Calculated properties

Within HSE06 hybrid DFT, the Bi_In defect in antiperovskite La3InO (1/8 substitution) (remark: doubtful) is found to have a DOS near EF (about ±0.4 eV) of 0.622 states/eV per atom.
The Pd_Pt defect (next to 4 Pt and 8 Ti) in Ti5Pt3 in Cmmm (1/12 substitution) was studied in r²SCAN+rVV10, where its DOS near EF (about ±0.4 eV) equals 1.151 states/eV per atom.
Within rVV10, WAs in Cmcm is found to have a DOS near EF (about ±0.4 eV) of 0.565 states/eV per atom.
Within HSE06 hybrid DFT, Sc4PtPd2Zn in R-3m is found to have a DOS near EF (about ±0.4 eV) of 0.512 states/eV per atom.
Sr7Au3 in P63mc was studied in r2SCAN meta-GGA, where its DOS near EF (about ±0.4 eV) equals 0.795 states/eV per atom.
Zr substituting for Hf in HfCrPt6 in P4/mmm (1 in 4) was studied in DFT-LDA, where its DOS near EF (about ±0.4 eV) equals 0.870 states/eV per atom, its spin polarization near the Fermi level equals 55.82 %, its total spin magnetic moment of the cell equals 11.26 μ_B and its max. atomic spin moment ms equals 2.774 μ_B.
The P_S defect in Sc4S in R-3m (1/7 substitution) was studied in HSE06 hybrid DFT, where its DOS near EF (about ±0.4 eV) equals 0.958 states/eV per atom.
Within GAM, the Cd_Ge defect (site 2 of 3) in IrGe4 in P3121 (1/24 substitution) is found to have a DOS near EF (about ±0.4 eV) of 0.278 states/eV per atom.
The V_La^× defect (site 3 of 3) in ordered LaIn0.2Al0.8 in P4/mmm (periodic cell with 40 atoms) was studied in TM, where its DOS near EF (about ±0.4 eV) equals 0.667 states/eV per atom.
Mg3Al13 in Amm2 was studied in r2SCAN meta-GGA (remark: doubtful: the k-mesh, or the interpolation on it, may be too coarse), where its DOS near EF (about ±0.4 eV) equals 0.307 states/eV per atom.
The B_i^× defect in MgAu2Sn in P4/mmm (periodic cell with 32 atoms) was studied in HSE06 hybrid DFT, where its DOS near EF (about ±0.4 eV) equals 0.273 states/eV per atom.
In3Ga in Pm-3m was studied in mBEEF, where its DOS near EF (about ±0.4 eV) equals 0.445 states/eV per atom.
ZrTiN in C2/m was studied in vdW-DF2, where its DOS near EF (about ±0.4 eV) equals 0.781 states/eV per atom.
The H_i^× defect in Mg2TaPd9 in P4/mmm (periodic cell with 24 atoms) was studied in r2SCAN meta-GGA, where its DOS near EF (about ±0.4 eV) equals 0.597 states/eV per atom.
The V_Ca^× defect in Ca3Ni4Si4 in I-43m (periodic cell with 33 atoms) was studied in r²SCAN+rVV10, where its DOS near EF (about ±0.4 eV) equals 0.498 states/eV per atom.
ScTaCr4 in F-43m was studied in HSE06 hybrid DFT, where its DOS near EF (about ±0.4 eV) equals 0.399 states/eV per atom.
Within HSE06 hybrid DFT, the Pt_Pd defect in PdCu2Sn2 in P-6m2 (1/6 substitution) is found to have a DOS near EF (about ±0.4 eV) of 0.239 states/eV per atom.
Within GGA-PBEsol, the Sn_Bi defect in Mg2InBi in P4/mmm (1/8 substitution) is found to have a DOS near EF (about ±0.4 eV) of 0.389 states/eV per atom.
Within r²SCAN+SOC, the Nb_Ti defect in TiV in P4/nmm (1/16 substitution) is found to have a DOS near EF (about ±0.4 eV) of 1.470 states/eV per atom.
Pd3B in P6322 was studied in GGA-PBEsol, where its DOS near EF (about ±0.4 eV) equals 0.366 states/eV per atom, its modulus of rigidity (Hill average) equals 52.08 GPa, its isotropic Young's modulus in the Voigt–Reuss–Hill (VRH) scheme equals 143.9 GPa, its single-crystal elastic constant C11 equals 271.6 GPa, its single-crystal elastic constant C12 equals 178.3 GPa and its single-crystal elastic constant C13 equals 167.7 GPa.
Within optB88-vdW, TaTiSi3C5 in Cm is found to have a DOS near EF (about ±0.4 eV) of 0.224 states/eV per atom.
Sc3Ir2Co in P-3m1 was studied in HSE06 hybrid DFT, where its DOS near EF (about ±0.4 eV) equals 0.280 states/eV per atom and its max. atomic spin moment ms equals 1.608 μ_B.
Within GGA-PBEsol, the O_i^× defect in CaMgNiGe2 in I-4m2 (periodic cell with 25 atoms) is found to have a DOS near EF (about ±0.4 eV) of 0.442 states/eV per atom.
The Te_Ni^× defect in NiTeO2 in R-3m (periodic cell with 32 atoms) was studied in r²SCAN+rVV10, where its DOS near EF (about ±0.4 eV) equals 0.172 states/eV per atom, its spin polarization near the Fermi level equals 3.34 % and its max. atomic spin moment ms equals 1.650 μ_B.